Task: estimate the r²SCAN on HSE06 geometries result for the Zr_Hf–In_Hf center in monoclinic HfO2 (charge +1, spin 1, about C1 symmetry, nucleus: O with 2 Hf at 2.07 to 2.10 Å and 1 In at 2.08 Å, 2.77 Å from the atom with the most spin).
Answer: quadrupole coupling eQVzz/h of ¹⁷O -2.34 MHz and net spin on the atom (in its Voronoi cell) 0.098 electrons